r2SCAN meta-GGA gives CaYCuSe2S (Cmcm) a field gradient Vzz (Cu) of 0.24 ×10²¹ V/m², a field gradient's asymmetry (Cu) of 0.20, a quadrupole coupling size (Cu) of 1.27 MHz, a highest NQR line (Cu) of 0.639 MHz, a field gradient Vzz (Se) of 8.90 ×10²¹ V/m² and a field gradient's asymmetry (Se) of 0.24.

r2SCAN meta-GGA gives SrMg2Ag3 (No. 191) (remark: metallic, and in good metals electrons carry most of the heat) a bulk over shear modulus of 2.10, a longitudinal sound speed of 3.88 km/s, a transverse sound speed of 2.09 km/s, a mean sound speed of 2.34 km/s, a Debye temperature of 246 K and a minimum lattice thermal conductivity of 0.56 W/(m K).